[optB88-vdW//rev-vdW-DF2] Zn(C2H5)Cl* → ZnCl* + C2H5* on Ir(111) (remark: the same calculation in rev-vdW-DF2 missed its lab check; a bond is so stretched that an adsorbate may be little more than its pieces): activation barrier relative to the adsorbed reactant = 0.38 eV
[rev-vdW-DF2] decomposition step of surface-bound cyclic CH2CH2CH2CH2CHCH to cyclic CH2CH2CH2CHCHCH plus adsorbed H on Al/Ru-terminated RuAl(110) (remark: this method missed its lab check): activation barrier relative to the adsorbed reactant = 0.17 eV, TS energy vs. gas-phase reactant = -1.11 eV
[r2SCAN+rVV10//rev-vdW-DF2] the reaction SiCl2* → SiCl* + Cl* on Rh(100) (remark: the same calculation in rev-vdW-DF2 missed its lab check; the saddle is mainly another motion than the bond's breaking): activation barrier relative to the adsorbed reactant = 0.16 eV, TS energy vs. gas-phase reactant = -4.05 eV
[RPBE//rev-vdW-DF2] the reaction Mo((CH3)3CN)2(N(CH3)2)2* → Mo(CH3C(CH2)(CH3)N)((CH3)3CN)(N(CH3)2)2* + H* on Mo/Si-terminated tetragonal MoSi2(110) (remark: the reactant is unbound in this method, so this means little): activation barrier relative to the adsorbed reactant = 1.04 eV
[optB88-vdW//rev-vdW-DF2] the reaction CH3CH(CH3)OH* → CH3CH(CH2)OH* + H* on Ru(0001) precovered with 1.3 cod per nm², 1.59 nm² cell, cod: 1,5-cyclooctadiene (remark: the same calculation in rev-vdW-DF2 missed its lab check on clean surfaces' barriers): activation barrier relative to the adsorbed reactant = 0.85 eV
[optB88-vdW//rev-vdW-DF2] the reaction Ni(CH2CHCH2)(Cp)* → Ni(Cp)* + CH2CHCH2* on Al/Ni-terminated NiAl(110) precovered with 22.4 Ni per nm², 0.94 nm² cell (remark: the same calculation in rev-vdW-DF2 missed its lab check on clean surfaces' barriers; the surface itself rearranges; the program warned about an electronic state; an adsorbate's ring lies on the surface, and has nearly left its metal; an adsorbed state may be short-lived; the layer rearranges into a higher form than its reference, and a lower one may exist; only an estimate, as no saddle converged): activation barrier relative to the adsorbed reactant = 0.27 eV
[optB88-vdW//rev-vdW-DF2] reaction Si2Cl6* → 2 SiCl3* on Ni/Si-terminated NiSi(010) (axes b < a < c) (remark: the same calculation in rev-vdW-DF2 missed its lab check; a lower path, on which other bonds change too, may exist; DFT didn't follow the whole path): activation barrier relative to the adsorbed reactant = 0.35 eV, TS energy vs. gas-phase reactant = -0.36 eV